Calculated properties

Within PET-OMat-S (machine-learned potential), hexagonal FeS (iron sulfide) (P63/mmc) is found to have a formation energy from the elements of -0.25 eV/atom. Measurements on FeS (Fe-rich pyrrhotite) find a formation enthalpy of -23.9 kcal/mol.
Within r2SCAN meta-GGA, orthorhombic Ca2VO4 (calcium vanadium oxide) (Pbam) (ferromagnetic configuration) is found to have a formation energy from the elements of -3.07 eV/atom.
Within SevenNet-l3i5 (machine-learned potential), Ni3AuCu2Sn2 (Amm2) is found to have a lowest zone-centre optic mode frequency (negative when imaginary) of 62.06 1/cm.
Within HSE06+D3(BJ), a two-dimensional structure of ordered GaTe0.25Se0.25S0.5 (uniaxial ε = +1.5% along the shortest lattice translation) (remark: doubtful) is found to have an ionization potential (IP) of 6.20 eV.
Li8Sn (I4/mmm) was studied in r2SCAN meta-GGA (remark: doubtful), where its mean NN distance equals 2.752 Å and its average Sn-site bond length (12 nearest neighbors) equals 2.926 Å.
orthorhombic intermetallic Au7Pd2In2 (Immm) was studied in DFT (PBEsol), where its N(E) within ~0.4 eV of EF equals 0.317 states/eV per atom.
Within r2SCAN meta-GGA, tetragonal SrPtGa2Si (strontium platinum gallium silicide) (I4mm) (at 5 gigapascals) is found to have a N(E) within ~0.2 eV of EF of 0.360 states/eV per atom.
Within DFT-LDA, rhombohedral B13P2 (R-3m) is found to have a calculated bandgap of 0.00 eV.
Within r²SCAN+D3(BJ), orthorhombic VClBr3 (Pmn21) (at 1.5 gigapascals) (remark: doubtful: the run may have ended in a false, metastable or unconverged electronic or spin state) is found to have a calculated bandgap of 0.00 eV.
orthorhombic AgC2N3 (Cmcm) (uniaxial strain ε = +2% along [001]) was studied in TASK, where its electron band mass equals 0.46 m_e.
Within DFT (PBEsol), trigonal W2RuPd2Si4 (tungsten ruthenium palladium silicide) (P3m1) (remark: without LO-TO splitting) is found to have an ω_max(Γ) of 343 1/cm.
tetragonal ordered MgSn0.5Si0.5As2 (I-4) was studied in BLYP+D3(BJ), where its calculated bandgap equals 1.15 eV.
monoclinic C4H10Cl2N10Zn (C2/c) (at 12 gigapascals) was studied in HSE06 hybrid DFT, where its calculated smallest direct gap equals 5.660 eV.
Al2TeO6 (P-31m) (-1.5% biaxial strain in the (11-20) plane) was studied in HSE06 hybrid DFT, where its calculated smallest direct gap equals 3.989 eV, its directional harmonic mean hole mass ⟨1/mh*⟩⁻¹ equals 0.981 m_e, its ΔE vs. the undeformed cell equals 7.300 meV per atom and its average of the two in-plane principal stresses (tension taken as positive) equals -8.326 GPa.
LiPbCoH6 (P3m1) was studied in DFT (PBEsol) (remark: doubtful), where its directional harmonic mean hole mass ⟨1/mh*⟩⁻¹ equals 2.055 m_e.
Within r2SCAN meta-GGA, tetragonal In4SbSe3 (I4/mmm) (+1% biaxial strain parallel to (001)) is found to have a N(E) within ~0.2 eV of EF of 0.355 states/eV per atom, a ΔE vs. the undeformed cell of 1.531 meV per atom and an average of the two in-plane principal stresses (tension taken as positive) of 1.003 GPa.
Within SevenNet-l3i5 (machine-learned potential), cubic CeIr3B (cerium iridium boride) (Pm-3m) is found to have a longitudinal acoustic velocity (polycrystalline average) of 4.014 km/s, a polycrystalline transverse sound velocity of 1.564 km/s and a ΘD (elastic) of 210.8 K.
Within r²SCAN+D3(BJ), triclinic C14N2H6SeS (P1) is found to have an average volume per atom of 11.4 Å^3/atom.
Within MACE-MPA-0 (machine-learned potential), monoclinic intermetallic Co2Cu (P2/m) is found to have a formation energy from the elements of 0.13 eV/atom.
Within PET-OMat-S (machine-learned potential), tetragonal LaMn2In2B (lanthanum manganese indium boride) (P4/mmm) is found to have a K0 of 72 GPa.
Within DFT (PBEsol), tetragonal intermetallic Ni4FeGa5 (P4/mmm) is found to have a N(E) within ~0.2 eV of EF of 0.487 states/eV per atom.
Within r2SCAN meta-GGA, Nb2CoAl3 (R-3m) is found to have a formation energy from the elements of -0.47 eV/atom.
monoclinic C12H9NOS2 (P21/c) (at 1 gigapascals) was studied in r²SCAN+D3(BJ) (remark: doubtful: the cell isn't fully relaxed), where its directional harmonic mean hole mass ⟨1/mh*⟩⁻¹ equals 1.636 m_e.
Mg3S2Te (Immm) was studied in TPSS, where its calculated smallest direct gap equals 1.174 eV.